Simulation summary

crystal & space group & theory & result \\
\hline
RbLiSiH$_6$ & P312 & r2SCAN meta-GGA & effective mass of electrons in the (001) plane 0.55 m_0; effective mass of electrons along the crystallographic c axis 0.38 m_0 \\
C$_{14}$H$_{12}$F$_3$NO$_4$ & P-1 & r2SCAN+rVV10 & effective mass of electrons (3° from the normal to the a–c plane) 3.8 m_0; m$_e$* along a 18 m_0 \\
BaBiVO$_5$ & P-1 & r2SCAN meta-GGA & effective mass m$_n$* for electrons 17° away from [111] 2.8 m_0; effective electron mass along a direction 19° from [010] 2.9 m_0; effective mass m$_n$* for electrons 18° away from [1−1−1] 7.3 m_0 \\
Rb$_2$AgPa$_2$Se$_6$ & C2/m & r2SCAN+rVV10 & m$_e$* along b 5.2 m_0; m$_e$* along a 5.6 m_0 \\
Rb2TlPuCl6 & P21/c & r2SCAN+rVV10 & m$_e$* along b 25 m_0; m$_e$* (⊥ ab) 34 m_0; m$_e$* along a 37 m_0 \\
C16H14CoN2O5 & P-1 & r2SCAN+rVV10 & m$_e$* along a 2.9 m_0 \\
CaCdBr4 & C2/m & r2SCAN+rVV10 & m$_e$* along b 0.32 m_0; electron m* at 19° relative to the c axis 0.35 m_0; effective mass of electrons at an angle of 19° to the normal of the (100) plane 0.53 m_0 \\
C6H5N5 & P-1 & r2SCAN+rVV10 & effective mass m$_n$* for electrons 8° away from [01−1] 2.2 m_0; effective mass of electrons at an angle of 11° to the normal of the (100) plane 6.4 m_0; effective mass m$_n$* for electrons 11° away from [111] 7.8 m_0 \\
Zr2Pd2AlSb & I-42d & r2SCAN meta-GGA & effective mass of electrons in the (001) plane 0.62 m_0; effective mass of electrons along the crystallographic c axis 0.83 m_0 \\
Ca$_7$SBr$_{12}$ & R-3 & r2SCAN+rVV10 & effective mass of electrons in the (001) plane 0.78 m_0; effective mass of electrons along the crystallographic c axis 0.94 m_0 \\
CrTa2O6 & P21/c & r2SCAN+U & m$_e$* (⊥ ab) 1.1 m_0; m$_e$* along b 1.8 m_0; m$_e$* along a 2.1 m_0 \\
K5CuO2S & P4/mmm & r2SCAN+rVV10 & effective mass of electrons in the (001) plane 1.2 m_0; effective mass of electrons along the crystallographic c axis 1.6 m_0 \\
BaCaCdP2 & Cmc21 & r2SCAN+rVV10 & m$_e$* along a 0.18 m_0; effective mass of electrons along the crystallographic c axis 0.89 m_0; m$_e$* along b 1.2 m_0 \\
TiTeSe$_4$ & Imma & r2SCAN+rVV10 & m$_e$* along a 0.21 m_0; m$_e$* along b 1.4 m_0; effective mass of electrons along the crystallographic c axis 8.0 m_0 \\
EuInBr3 & Cmcm & r2SCAN+rVV10 & m$_e$* along a 0.39 m_0; m$_e$* along b 0.48 m_0; effective mass of electrons along the crystallographic c axis 0.58 m_0 \\
KAgAu2F8 & I-4 & r2SCAN meta-GGA & effective mass of electrons in the (001) plane 2.8 m_0 \\
Sr$_3$PbSe$_4$ & Pmmm & r2SCAN+rVV10 & m$_e$* along b 0.079 m_0; m$_e$* along a 2.3 m_0; effective mass of electrons along the crystallographic c axis 14 m_0 \\
Mg$_3$ReH$_7$ & P6$_3$/mmc & r2SCAN meta-GGA & effective mass of electrons in the (001) plane 1.0 m_0; effective mass of electrons along the crystallographic c axis 1.2 m_0 \\
CdNi(TeO$_3$)$_2$ & P1 & r2SCAN+U & effective mass m$_n$* for electrons 17° away from [01−1] 1.6 m_0; electron effective mass at 4° from the a axis 2.3 m_0; electron effective mass along a direction 18° from the reciprocal axis c* 3.8 m_0 \\
SrMg2BiSb & P3m1 & r2SCAN+rVV10 & effective mass of electrons in the (001) plane 0.23 m_0; effective mass of electrons along the crystallographic c axis 1.6 m_0 \\
CsNiGaF$_6$ & P312 & r2SCAN+U & effective mass of electrons in the (001) plane 22 m_0 \\
RbTi2Cl6 & C2/m & r2SCAN+U+rVV10 & m$_e$* along b 3.4 m_0; m$_e$* along a 3.8 m_0 \\
barium indate (Ba$_2$In$_2$O$_5$) & C2/c & r2SCAN meta-GGA & electron m* at 23° relative to the c axis 0.24 m_0; effective mass of electrons at an angle of 23° to the normal of the (100) plane 0.28 m_0; m$_e$* along b 0.32 m_0 \\
Na$_3$Sr$_3$AlAs$_4$ & P6$_3$mc & r2SCAN+rVV10 & effective mass of electrons in the (001) plane 0.25 m_0; effective mass of electrons along the crystallographic c axis 0.29 m_0 \\